Simulation summary

Calculations on ScPdAu4 (C2/m) with DFT-PBEsol yield a resistivity ρ at 300 K of 15.4 μΩ·cm.
With DFT-PBEsol, we obtain for MgScInGa (Pmmm) (remark: without LO-TO splitting) a highest optical phonon frequency at Γ of 284 1/cm.
With DFT-PBEsol, we obtain for Cu2ZnPbS4 (I-4) (remark: metallic, and in good metals electrons carry most of the heat; the lattice part leaves out scattering by electrons, so may be too high) a lowest optical phonon frequency at Γ (imaginary shown as negative) of 71.23 1/cm, a κ_l,avg (300 K) of 6.894 W/(m K), a lattice thermal conductivity perpendicular to the c axis at room temperature of 7.214 W/(m K), a lattice contribution to the c-axis thermal conductivity at room temperature of 6.254 W/(m K) and a κ_l,avg (300 K, no isotope scattering) of 6.971 W/(m K).
With OFR2, we obtain for ordered In0.25Ga0.75Sb (Cm) (remark: doubtful: it includes the strain energy of another functional's geometry) a formation energy of -0.17 eV/atom.